Task: estimate the PBE0-D3(BJ)/SMD//B3LYP-D4 result for Ge–N bond breaking by HF2⁻(aq) in the Ge(OH)3-NHGe(OH)3 cluster model of an oxidized Ge nitride surface (3 further explicit waters, etchant at 1 mol/L, associative path) (remark: this method missed its lab check; the change with temperature is unreliable).
Answer: log10 of the per-bond transition state theory rate in s⁻¹ at 80 °C in 1 M etchant 7.9

Task: estimate the PBE0-D3(BJ)/SMD//B3LYP-D4 result for the aqueous cleavage of the Zn-O bond of Zn(OH)(H2O)2-OGa(OH)2(H2O) (a cluster model of an oxide of In, Ga, Zn or Sn, such as IGZO or ITO) by H3PO4 (3 further explicit waters, etchant at 1 mol/L, a path on which the metal first binds the new group) (remark: this method missed its lab check; the change with temperature is unreliable; the metal has fewer neighbors than in many solids, so may react far more easily than its film; the metal may hold too few waters; ωB97M-V's barriers on metals are below measured ones; forms with a further bridge, which can be much lower, were left out).
Answer: log10 of the per-bond transition state theory rate in s⁻¹ at 80 °C in 1 M etchant 11.2 and log10 of the per-bond transition state theory rate in s⁻¹ at 160 °C in 1 M etchant 11.6